Simulation summary

AuCu3-type USn3; DFT-r2SCAN; volume-specific absorption cross-section σ_abs/V of a small sphere in H₂O (400–700 nm): 12 μm²/μm³; volume-specific absorption cross-section σ_abs/V of a small sphere in H₂O (700–1350 nm): 3.5 μm²/μm³
NiRhPt6 (P4/mmm); DFT-r2SCAN; DOS at the Fermi level (SOC included): 1.19 per eV per atom; cohesion energy calculated with SO coupling: 5.14 eV/atom
LaMgCu2Si2 (P-3m1, #164); DFT-r2SCAN; DOS(EF): 0.37 per eV per atom
Y6PtZn5 (Cmmm); DFT-r2SCAN; formation energy per atom: -0.55 eV/atom
Sr2ScAlS5 (Cmc2_1, #36); DFT-r2SCAN; electron band mass: 0.69 m_0
KCaMnCl5 (C2/c); r²SCAN+U+rVV10 shifted to the HSE06 gap; refractive index at 589 nm nearly normal to the bc plane: 1.64; index of refraction for b-polarized light (589 nm): 1.65; index of refraction at 589 nm for light polarized 6° from the c-axis: 1.66
Sc5CN4 (I4/m); DFT-r2SCAN; stiffness matrix element C11: 377 GPa; stiffness matrix element C12: 107 GPa; stiffness matrix element C13: 114 GPa; stiffness matrix element C33: 381 GPa; stiffness matrix element C44: 144 GPa; stiffness matrix element C66: 141 GPa
SrAg2Au10 (Fmmm, #69); DFT-r2SCAN; DOS(EF): 0.22 per eV per atom
Ca2PdH6 (I4/mmm, #139); DFT-r2SCAN; partial DOS of Ca 3d states at EF per eV and Ca atom: 0.084; partial DOS of Pd 4d states at EF per eV and Pd atom: 0.18; partial DOS of H 1s states at EF per eV and H atom: 0.034
SrCa2Ga2Al2 (R-3m, #166); DFT-r2SCAN; reflectivity at 450 nm: 56 %; reflectivity at 550 nm: 63 %; reflectivity at 633 nm: 61 %; reflectivity at 650 nm: 59 %
Cu2Mg7O9 (P-1, #2); DFT-r2SCAN; Pugh's ratio B/G: 1.48; longitudinal wave velocity: 8.44 km s⁻¹; transverse sound velocity: 5.03 km s⁻¹; average sound velocity: 5.57 km s⁻¹; Debye temp.: 786 K; minimum lattice thermal conductivity κ_min: 2.3 W/m-K
Pt3Sn2Bi (Cmcm, #63); DFT-r2SCAN; perceptual lightness L*: 84; a*: -1; b* value: 7; C* (CIELAB color): 7
BaCo4Sb12 (Im-3, #204); DFT-r2SCAN; magnetization: 0.060 T; degree of spin polarisation at the Fermi energy: 100 %
GaAl (P-1, #2); DFT-r2SCAN; stiffness matrix element C11: 89.9 GPa; stiffness matrix element C12: 67.8 GPa; stiffness matrix element C13: 63.7 GPa; stiffness matrix element C22: 96.5 GPa; stiffness matrix element C23: 57.7 GPa; stiffness matrix element C33: 96.9 GPa
Zn2InGaO5 (Cm); DFT-r2SCAN; stiffness matrix element C44: 61.7 GPa; stiffness matrix element C55: 60.3 GPa; stiffness matrix element C66: 54.2 GPa; stiffness matrix element C15: 0.6 GPa; stiffness matrix element C25: 0.4 GPa; stiffness matrix element C35: 0.7 GPa
BaLaIr (P-3m1, #164); r²SCAN+rVV10; resistivity × MFP, worst axis: 33.9 ×10⁻¹⁶ Ω m²
Ti6GaSn (Pm-3, #200); DFT-r2SCAN; mean atoms-in-molecules (AIM) basin volume for Ti: 14.5 Å³; mean atoms-in-molecules (AIM) basin volume for Ga: 24.1 Å³; mean atoms-in-molecules (AIM) basin volume for Sn: 28.4 Å³
Rb2MoAs2O9 (P-1); DFT-r2SCAN; main component Vzz of the EFG tensor at Mo: 8.06 ×10²¹ V/m²; ηQ(Mo): 0.98; Mo NQCC (absolute value): 4.29 MHz; highest ν_NQR(Mo): 1.14 MHz
Ta4VS8 (P6_3/mmc, #194); DFT-r2SCAN; stiffness matrix element C11: 228 GPa; stiffness matrix element C12: 60.0 GPa; stiffness matrix element C13: 34.0 GPa; stiffness matrix element C33: 134 GPa; stiffness matrix element C44: 57.1 GPa
C15H15Cl5Cu5N3S3 (Cm, #8); DFT-HSE06; calculated Eg: 2.58 eV
Cr2SnGeO8 (C2/m); r²SCAN+U; stiffness matrix element C46: 5.6 GPa
LaCuGa (Pnma); DFT-r2SCAN; average La Bader charge: 1.30 e; average Cu Bader charge: -0.67 e; average Ga Bader charge: -0.63 e
CaYNiSe3 (C2/m); DFT-HSE06; largest magnitude of the magnetisation integrated over one Ni-centred atomic sphere: 0.93 μ_B
Sb3NS3 (P63/m); r²SCAN+rVV10; calculated minimum direct band gap with spin-orbit coupling: 0.97 eV
Ho7Rh3 (P6_3mc, #186); DFT-r2SCAN; bare intraband plasma frequency ħω_p: 1.19 eV; unscreened plasma energy (minimum over polarisation directions): 1.12 eV; first (lowest) plasmon energy: 12.74 eV; quasi-static Q_LSPR (−ε1/ε2) at 633 nm: 0.10; percentage of solar radiation absorbed by an opaque slab: 43 %; visible light transmittance of a 10 nm film: 27 %
Co4ZnGa5 (P4/mmm, #123); DFT-r2SCAN; perceptual lightness L*: 79; a*: -1; b* value: 1; C* (CIELAB color): 2
MgZnO2 (P3m1, #156); DFT-r2SCAN; mean atoms-in-molecules (AIM) basin volume for Mg: 4.7 Å³; mean atoms-in-molecules (AIM) basin volume for Zn: 10.4 Å³; mean atoms-in-molecules (AIM) basin volume for O: 13.8 Å³
Zr3Tc (Immm, #71); DFT-r2SCAN; resistivity × MFP, worst axis: 13.6 ×10⁻¹⁶ Ω m²
Ag2GaSn (P2_1/m, #11); DFT-r2SCAN; DOS at the Fermi level (SOC included): 0.30 per eV per atom
Rh2Pt8Ag (C2/m, #12); DFT-r2SCAN; calculated Eg (with SOC): 0.00 eV
La2CBr2 (R-3m); r²SCAN+rVV10; calculated Eg^dir: 0.61 eV
Zn2P2Se6 (R-3); r²SCAN+rVV10; mean atoms-in-molecules (AIM) basin volume for Zn: 12.5 Å³; mean atoms-in-molecules (AIM) basin volume for P: 14.8 Å³; mean atoms-in-molecules (AIM) basin volume for Se: 28.8 Å³